## ZnHg3Se2Te2 in R3m, #160, neutral Zn monovacancy (V_Zn), 32-atom cell
HSE06 results
computed gap between filled and empty levels: 0.000 eV

## Ga4In3P7 in R3m, #160, neutral Ga-on-P antisite defect (Ga_P) (site 7 of 7), 42-atom cell
r2SCAN+D3(BJ) results
computed gap between filled and empty levels: 0.000 eV

## trirutile nickel tantalate, Ti substituting for Ni (Ti_Ni), 1 in 4
MS-B86bl results
computed gap between filled and empty levels: 0.000 eV

## Nb3Se5 in P1, #1, Cl substituting for Se (Cl_Se) (site 4 of 10), 1 in 30
HSE06 results
computed gap between filled and empty levels: 0.000 eV